{"formula": "gaseous 1-isopropylcyclopentadiene (iPrCpH)", "case": "C atom (bonded to H and 2 C; C-C 1.35 to 1.46 Å; the lower in binding energy of 2 such), isolated molecule", "xc": "r²SCAN ΔSCF on r²SCAN+rVV10 geometries", "EB(C 1s) (E_vac = 0, calibrated to one experimental line) [eV]": 289.78, "C 1s CLS relative to C coordinated to 4 H in an isolated CH₄ molecule [eV]": -1.06, "initial-state contribution to the C 1s core-level shift relative to C bonded to 4 H in gas-phase CH₄ [eV]": 0.30, "final-state relaxation contribution to the C 1s chemical shift from carbon bonded to 4 hydrogen atoms in the free CH₄ molecule [eV]": -1.36}
{"formula": "gas-phase dissociative ionization e⁻ + BMe2(O2CH) → BMe(O2CH) + CH3⁺ + 2 e⁻", "xc": "CCSD(T)//ωB97X-D3(BJ)", "remark": "not checked against measurements", "Eth (thermochemical, 0 K) [eV]": 13.25}